compound & symmetry & method & result \\
\hline
K2CaCu3F12 & C2/m & r2SCAN & distance between the nearest copper and fluorine atoms 1.86 Å; distance between the nearest calcium and fluorine atoms 2.31 Å; distance between the nearest potassium and fluorine atoms 2.64 Å \\
C$_{12}$H$_{36}$AgBiI$_{12}$N$_{4}$ & P$\bar{1}$ & r2SCAN+rVV10 & hole DOS mass m$_{dh}$ 1.2 m_0; N$_{v}$ at room temperature 3.3e+19 cm^-3; energy separation ΔE to the next valence band 0.52 eV \\
C$_{2}$H$_{10}$N$_{2}$O$_{6}$P$_{2}$Zn$_{2}$ & P2$_{1}$/c & r2SCAN+rVV10 shifted to the HSE06 gap & refractive index n (λ → ∞) 1.59; ε$_{inf}$ 2.52; refractive index at a wavelength of 589 nm 1.60; optical birefringence (λ → ∞) 0.021; birefringence (λ = 589 nm) 0.021; Abbe number 67 \\
Ni$_{3}$Sn & P6$_{3}$/mmc & r2SCAN & optical reflectivity R at 450 nm 46 %; optical reflectivity R at 550 nm 59 %; optical reflectivity R at 633 nm 60 %; optical reflectivity R at 650 nm 60 % \\
TlCuPtCl6 & P312 & r2SCAN+rVV10 & energy above the hull (EAH) 110 meV/atom; cohesive energy per atom 3.06 eV/atom; crystal density 4.75 g/cm3; E$_{form}$ (SOC) -0.767 eV/atom \\
CoRh2Te4 & C2/m & r2SCAN & occupation n_3d per Co atom 7.8; DOS-weighted average of E − E$_{F}$ over occupied Co 3d states -2.32 eV; occupation n_4d per Rh atom 8.3; DOS-weighted average of E − E$_{F}$ over occupied Rh 4d states -2.93 eV; occupation n_5s per Te atom 1.8; DOS-weighted average of E − E$_{F}$ over occupied Te 5s states -12.07 eV \\
Ti$_{4}$PtBi$_{2}$ & I4/mcm & r2SCAN & average Bader volume of Ti 12.6 Å³; average Bader volume of Pt 24.1 Å³; average Bader volume of Bi 34.9 Å³ \\
In$_{2}$HfO$_{5}$ & Pnma & r2SCAN & mean net atomic charge of In from Bader analysis 1.96 e; mean net atomic charge of Hf from Bader analysis 2.68 e; mean net atomic charge of O from Bader analysis -1.32 e \\
V$_{2}$Pd$_{8}$Sb & C2/m & r2SCAN & distance between the nearest vanadium and palladium atoms 2.63 Å; first-neighbor distance r(Pd–Pd) 2.68 Å; distance between the nearest palladium and antimony atoms 2.72 Å \\
LaHfCu$_{10}$ & Pmmm & r2SCAN & electric field gradient V$_{zz}$ at La 10.9 ×10²¹ V/m²; electric field gradient asymmetry η at the lanthanum nucleus 0.19; abs(C$_{Q}$) for La 54.4 MHz; maximum lanthanum nuclear quadrupole resonance (NQR) frequency 11.6 MHz; electric field gradient V$_{zz}$ at Hf 17.3 ×10²¹ V/m²; electric field gradient asymmetry η at the hafnium nucleus 0.38 \\
ordered Zr$_{0.5}$Ti$_{0.5}$ & Pmma & r2SCAN & ε$_{2}$ at 3 eV excluding the intraband (Drude) term 15; ε$_{2}$ at 5 eV excluding the intraband (Drude) term 8.0 \\
Ca$_{2}$Ni$_{3}$AgAs$_{4}$ & P$\bar{4}$m2 & r2SCAN & occupation n_4p per As atom 4.1; DOS-weighted average of E − E$_{F}$ over occupied As 4p states -3.84 eV \\
HfTiSn & P6$_{3}$/mmc & r2SCAN & calculated band-gap energy 0.0 eV \\
BaSrFe$_{2}$O$_{6}$ & P4/mmm & r2SCAN+U & average Bader volume of Ba 19.7 Å³; average Bader volume of Sr 15.1 Å³; average Bader volume of Fe 6.9 Å³; average Bader volume of O 11.8 Å³ \\
RbNa$_{2}$NpCl$_{6}$ & R3 & r2SCAN+U & magnetic moment 0.4 Bohr magnetons per atom \\
NaZnInCl$_{6}$ & P$\bar{3}$1c & r2SCAN+rVV10 & occupation n_3d per Zn atom 10; occupied Zn 3d band centre relative to the VBM -4.67 eV; occupation n_5s per In atom 0.8; occupied In 5s band centre relative to the VBM -6.03 eV; occupation n_5p per In atom 1.4; occupation n_3p per Cl atom 5.5 \\
berlinite (AlPO4) & P3121 & r2SCAN & electric field gradient V$_{zz}$ at Al 1.06 ×10²¹ V/m²; electric field gradient asymmetry η at the aluminum nucleus 0.37; abs(C$_{Q}$) for Al 3.75 MHz; maximum aluminum nuclear quadrupole resonance (NQR) frequency 1.10 MHz; electric field gradient V$_{zz}$ at P 0.53 ×10²¹ V/m²; electric field gradient asymmetry η at the phosphorus nucleus 0.83 \\
La$_{6}$BiSb$_{5}$ & C2/m & r2SCAN+rVV10 & PDOS(E$_{F}$) of lanthanum 5d orbitals per eV per atom of La 0.062; PDOS(E$_{F}$) of lanthanum 4f orbitals per eV per atom of La 0.017; PDOS(E$_{F}$) of bismuth 6s orbitals per eV per atom of Bi 0.00; PDOS(E$_{F}$) of bismuth 6p orbitals per eV per atom of Bi 0.070; PDOS(E$_{F}$) of antimony 5s orbitals per eV per atom of Sb 0.00; PDOS(E$_{F}$) of antimony 5p orbitals per eV per atom of Sb 0.057 \\
Ag$_{3}$Ga$_{2}$Sn & Cmcm & r2SCAN & hyperbolic bandwidth 0.00 eV; mean imaginary part of the interband dielectric function from 800 to 2500 nm 48 \\
LiNdBe$_{2}$H$_{8}$ & P$\bar{3}$ & r2SCAN & m$_{e}$* (∥ ab) 0.55 m_0; electron effective mass along the c axis 3.4 m_0 \\
SrLa$_{4}$Ag$_{5}$ & P4/mmm & r2SCAN & average Bader volume of Sr 21.7 Å³; average Bader volume of La 24.9 Å³; average Bader volume of Ag 32.1 Å³ \\
Li$_{2}$SnSe$_{3}$·7H$_{2}$O & P$\bar{1}$ & r2SCAN+rVV10 & electric field gradient V$_{zz}$ at Sn -12.9 ×10²¹ V/m²; electric field gradient asymmetry η at the tin nucleus 0.70 \\
V$_{3}$S$_{2}$ & I4/mmm & r2SCAN+rVV10 & bulk resistivity times mean free path along the axis where the product is largest 105 ×10⁻¹⁶ Ω m² \\
Rb$_{3}$Mn$_{2}$Se$_{4}$ & C2/c & r2SCAN+rVV10 & PDOS(E$_{F}$) of manganese 3d orbitals per eV per atom of Mn 0.37; PDOS(E$_{F}$) of selenium 4p orbitals per eV per atom of Se 0.46 \\